formula & symmetry & functional & bulk modulus [GPa] \\
\hline
Al6Be2CsO18ScV2 & R-3m & DFT-r2SCAN & 62 \\
Bi2Cs4O5 & P21/m & r²SCAN+rVV10 & 20 \\
LiO3V & P-1 & r²SCAN+U & 46 \\
Ba2Ir3O10 & C2/m & DFT-r2SCAN & 131 \\
Co3Pd & P63/mmc & DFT-r2SCAN & 204 \\
HgO6V2 & C2/m & r²SCAN+D4 & 69 \\
CoRhGa2 & Fm-3m & DFT-PBEsol & 200 \\
MgZn3TeS3 & P3m1 & r²SCAN+rVV10 & 66 \\